First-principles data

[r²SCAN with semicore states] amorphous multicomponent oxide with In, Ga and Zn cations in a mole ratio of 2:1:1, O atom (bonded to 2 In and 1 Zn at 1.96 to 2.10 Å), defect-free, quenched sample 8 (remark: such values missed their lab check; a learned potential made the glass): ¹⁷O quadrupole coupling C_Q (eQV_zz/h) = 5.77 MHz
[LAK on r²SCAN geometries] amorphous gallium zinc oxide with an atomic Ga:Zn ratio of 5:1, O atom (bonded to 3 Ga; 2.74 Å from the defect) at interstitial H (charge +1; as a hydroxyl; nearest metals Ga at 2.3 Å, Ga at 2.4 Å, Ga at 2.7 Å, Ga at 2.9 Å and Ga at 3.1 Å) (remark: such values missed their lab check; a learned potential made the glass): ¹⁷O quadrupole coupling C_Q (eQV_zz/h) = 4.92 MHz
[LAK on r²SCAN geometries] amorphous In-Ga-Zn oxide (In:Ga:Zn = 1:2:1), O atom (bonded to 2 Ga and 2 Zn at 1.83 to 2.36 Å), defect-free, quenched sample 7 (remark: such values missed their lab check; a learned potential made the glass; the sign means little, as η is near 1): ¹⁷O quadrupole coupling C_Q (eQV_zz/h) = 3.37 MHz
[DFT-r2SCAN] amorphous In-Ga-Zn oxide (In:Ga:Zn = 3:1:1), O atom (bonded to 2 In and 1 Ga; 3.73 Å from the defect) at an O vacancy with one H 2.8 Å away (charge -1; as H on metal; the missing O was bonded to 3 In and 1 Ga; the metals nearest to the vacant site are Ga at 1.4 Å, In at 2.0 Å, In at 2.5 Å, In at 3.6 Å and Ga at 3.9 Å) (remark: such values missed their lab check; a learned potential made the glass; metals trap two of the electrons, and in HSE06 such forms are almost never as stable as charge +1): ¹⁷O quadrupole coupling C_Q (eQV_zz/h) = 5.34 MHz, EFG asymmetry parameter η = 0.37
[DFT-r2SCAN] amorphous In-Ga-Zn oxide (In:Ga:Zn = 1:4:1), O atom (bonded to 2 Ga and 1 Zn; 3.23 Å from the defect) at an O vacancy holding two H (charge +2; as one H on metal and a hydroxyl; the missing O was bonded to 3 Ga and 1 Zn; nearest metals Ga at 1.8 Å, Ga at 2.0 Å, Ga at 2.4 Å, Zn at 2.7 Å and Ga at 3.5 Å) (remark: such values missed their lab check; a learned potential made the glass; the sign means little, as η is near 1): ¹⁷O quadrupole coupling C_Q (eQV_zz/h) = 3.79 MHz, EFG asymmetry parameter η = 0.93
[LAK on r²SCAN geometries] amorphous multicomponent oxide with In, Ga and Zn cations in a mole ratio of 4:1:1, O atom (bonded to 2 In and 2 Ga at 1.83 to 2.45 Å), defect-free, quenched sample 6 (remark: such values missed their lab check; a learned potential made the glass): ¹⁷O quadrupole coupling C_Q (eQV_zz/h) = -3.37 MHz
[DFT-r2SCAN] amorphous multicomponent oxide with In, Ga and Zn cations in a mole ratio of 1:1:4, O atom (neighbours Zn at 1.94 Å (which has 4 O), Ga at 1.99 Å (4 O), Zn at 2.09 Å (4 O), In at 2.16 Å (5 O); 2.35 Å from the defect) at an O vacancy holding one H (charge +1; as H on metal; the missing O was bonded to 2 Ga and 2 Zn; nearest metals Ga at 1.8 Å, Ga at 1.9 Å, Zn at 2.5 Å, Zn at 2.7 Å and Zn at 3.3 Å) (remark: such values missed their lab check; a learned potential made the glass; includes a lasting rearrangement of the glass): ¹⁷O quadrupole coupling C_Q (eQV_zz/h) = 2.31 MHz, EFG asymmetry parameter η = 0.72
[HSE06 on r²SCAN geometries] amorphous multicomponent oxide with In, Ga and Zn cations in a mole ratio of 3:2:1, O atom (bonded to 2 In, 1 Ga and 1 Zn; 3.60 Å from the defect) at an O vacancy holding one H (charge -1; as H on metal; the missing O was bonded to 2 In and 2 Ga; nearest metals Ga at 1.6 Å, Ga at 1.7 Å, In at 2.5 Å, In at 2.9 Å and In at 3.5 Å) (remark: such values missed their lab check; a learned potential made the glass; metals trap two of the electrons, and in HSE06 such forms are almost never as stable as charge +1; includes a lasting rearrangement of the glass): ¹⁷O quadrupole coupling C_Q (eQV_zz/h) = 2.31 MHz
[r²SCAN with semicore states] amorphous multicomponent oxide with In, Ga and Zn cations in a mole ratio of 1:3:2, O atom (bonded to 1 In, 1 Ga and 2 Zn at 1.90 to 2.15 Å), defect-free, quenched sample 6 (remark: such values missed their lab check; a learned potential made the glass): ¹⁷O quadrupole coupling C_Q (eQV_zz/h) = 3.26 MHz
[LAK on r²SCAN geometries] a-InGaZnO4 cooled at a rate of 3 × 10¹² K/s, O atom (bonded to 1 In, 1 Ga and 2 Zn; 2.45 Å from the defect) at interstitial H (charge +1; as a hydroxyl; nearest metals In at 2.6 Å, In at 2.6 Å, In at 2.6 Å, Zn at 2.7 Å and Zn at 3.0 Å) (remark: such values missed their lab check; a learned potential made the glass): ¹⁷O quadrupole coupling C_Q (eQV_zz/h) = 4.29 MHz
[HSE06 on r²SCAN geometries] amorphous indium zinc oxide with an atomic In:Zn ratio of 5:1, O atom (bonded to 4 In; 3.52 Å from the defect) at an O vacancy holding one H (charge -1; as H on metal; the missing O was bonded to 3 In; nearest metals In at 1.7 Å, In at 1.9 Å, In at 2.3 Å, Zn at 3.0 Å and In at 3.8 Å) (remark: such values missed their lab check; a learned potential made the glass; it may ionize in a larger cell; metals trap two of the electrons, and in HSE06 such forms are almost never as stable as charge +1): ¹⁷O quadrupole coupling C_Q (eQV_zz/h) = -2.11 MHz
[HSE06 on r²SCAN geometries] amorphous indium gallium oxide with an atomic In:Ga ratio of 1:5, O atom (bonded to 1 In and 3 Ga; to 1 In and 2 Ga without the defect; 2.28 Å from the defect) at an O vacancy (charge 0; the missing O was bonded to 3 Ga; nearest metals Ga at 1.4 Å, Ga at 1.8 Å, Ga at 2.2 Å, Ga at 3.4 Å and Ga at 3.4 Å) (remark: such values missed their lab check; a learned potential made the glass): ¹⁷O quadrupole coupling C_Q (eQV_zz/h) = -3.56 MHz